First-principles data

[optB88-vdW on rev-vdW-DF2 geometries] bare Cu(111), ordered monolayer of the phosphonic acid C18H39O3P (R-PO(OH)2 → RPO3* + H2, R = octadecyl), 3.64 molecules per nm², 1 per cell (remark: not checked against measurements; noisy by about 0.05 eV): work function of the surface without the monolayer = 5.10 eV